We ran HSE on a Si-on-Hf antisite in zircon-type HfSiO$_{4}$ (total magnetic moment 1 μB for q = +1 and 0 μB for q = 0) (remark: the same atoms are lower as another defect; such values missed their lab check) and found that its E$_{rel}$ (q = +1, from the q = 0 geometry) is 0.83 eV, its Huang–Rhys factor S for relaxation in charge state +1 from the geometry of charge state 0 is 21, its accepting-mode phonon energy ħΩ for charge state +1, along the +1/0 configuration coordinate is 30 meV, its E$_{rel}$ (q = 0, from the q = +1 geometry) is 1.26 eV, its Huang–Rhys factor S for relaxation in charge state 0 from the geometry of charge state +1 is 29 and its accepting-mode phonon energy ħΩ for charge state 0, along the +1/0 configuration coordinate is 37 meV. When a F-for-O substitution paired with an O monovacancy in low quartz (SiO$_{2}$) (N↑ − N↓ equivalent to 1 μB at q = +2 and 0 μB at q = +1, higher-lying local minimum at q = +1) is calculated with HISS (remark: one charge is never the lowest (negative U); the pair isn't bound at some charges; such values missed their lab check), the E$_{rel}$ (q = +2, from the q = +1 geometry) is 1.75 eV, the Huang–Rhys factor S for relaxation in charge state +2 from the geometry of charge state +1 is 39, the accepting-mode phonon energy ħΩ for charge state +2, along the +2/+1 configuration coordinate is 40 meV, the E$_{rel}$ (q = +1, from the q = +2 geometry) is 1.99 eV, the Huang–Rhys factor S for relaxation in charge state +1 from the geometry of charge state +2 is 55 and the accepting-mode phonon energy ħΩ for charge state +1, along the +2/+1 configuration coordinate is 32 meV. We ran HSE on a Ga-for-Al substitution paired with an Al monovacancy in wurtzite AlN (total magnetic moment 3 μB for q = 0 and 2 μB for q = -1) (remark: such values missed their lab check) and found that its E$_{rel}$ (q = 0, from the q = -1 geometry) is 0.63 eV, its Huang–Rhys factor S for relaxation in charge state 0 from the geometry of charge state -1 is 10, its accepting-mode phonon energy ħΩ for charge state 0, along the 0/-1 configuration coordinate is 52 meV, its E$_{rel}$ (q = -1, from the q = 0 geometry) is 0.65 eV, its Huang–Rhys factor S for relaxation in charge state -1 from the geometry of charge state 0 is 9.4 and its accepting-mode phonon energy ħΩ for charge state -1, along the 0/-1 configuration coordinate is 59 meV. We ran HSE on a P-for-Si substitution paired with a Si monovacancy in zinc blende Si$_{0.5}$Ge$_{0.5}$ (ordered compound, not a random alloy, M$_{tot}$(q = 0) = 1 μB, M$_{tot}$(q = -1) = 2 μB) (remark: the spin is unsure; the same atoms are lower as another defect; such values missed their lab check) and found that its E$_{rel}$ (q = 0, from the q = -1 geometry) is 0.11 eV, its Huang–Rhys factor S for relaxation in charge state 0 from the geometry of charge state -1 is 11, its accepting-mode phonon energy ħΩ for charge state 0, along the 0/-1 configuration coordinate is 9 meV, its E$_{rel}$ (q = -1, from the q = 0 geometry) is 0.15 eV, its Huang–Rhys factor S for relaxation in charge state -1 from the geometry of charge state 0 is 16 and its accepting-mode phonon energy ħΩ for charge state -1, along the 0/-1 configuration coordinate is 9 meV. When an As substitutional paired with Cl at an interstitial site in Si-I (N↑ − N↓ equivalent to 1 μB at q = +1 and 0 μB at q = 0, higher-lying local minimum at q = 0) is calculated with DD-r2SCAN (remark: one charge is never the lowest (negative U); such values missed their lab check), the E$_{rel}$ (q = +1, from the q = 0 geometry) is 0.31 eV and the E$_{rel}$ (q = 0, from the q = +1 geometry) is 0.20 eV. When Sr on Zr's site in monoclinic ZrO2 in P21/c (net spin 1 μB at charge +1 and 0 μB at charge 0) is calculated with r²SCAN (remark: the same atoms are lower as another defect; from an extrapolated curve; such values missed their lab check), the E$_{rel}$ (q = +1, from the q = 0 geometry) is 0.81 eV and the Huang–Rhys factor S for relaxation in charge state +1 from the geometry of charge state 0 is 26. When a B-for-Si substitution paired with a Mg-for-Si substitution in 4H-SiC (kk configuration on Si sites, total magnetic moment 1 μ_B for q = -2 and 0 μ_B for q = -3, metastable configuration for q = -3) is calculated with HSE (remark: the pair isn't bound at some charges; such values missed their lab check), the E$_{rel}$ (q = -2, from the q = -3 geometry) is 0.41 eV, the Huang–Rhys factor S for relaxation in charge state -2 from the geometry of charge state -3 is 5.3, the accepting-mode phonon energy ħΩ for charge state -2, along the -2/-3 configuration coordinate is 69 meV, the E$_{rel}$ (q = -3, from the q = -2 geometry) is 0.44 eV, the Huang–Rhys factor S for relaxation in charge state -3 from the geometry of charge state -2 is 5.4 and the accepting-mode phonon energy ħΩ for charge state -3, along the -2/-3 configuration coordinate is 75 meV. We ran HSE on an As-for-Ga substitution in zinc blende GaP in #216 (total magnetic moment 1 μB for q = +1 and 0 μB for q = 0) (remark: such values missed their lab check) and found that its E$_{rel}$ (q = +1, from the q = 0 geometry) is 0.18 eV, its Huang–Rhys factor S for relaxation in charge state +1 from the geometry of charge state 0 is 6.3, its accepting-mode phonon energy ħΩ for charge state +1, along the +1/0 configuration coordinate is 27 meV, its E$_{rel}$ (q = 0, from the q = +1 geometry) is 0.18 eV, its Huang–Rhys factor S for relaxation in charge state 0 from the geometry of charge state +1 is 6.4 and its accepting-mode phonon energy ħΩ for charge state 0, along the +1/0 configuration coordinate is 27 meV.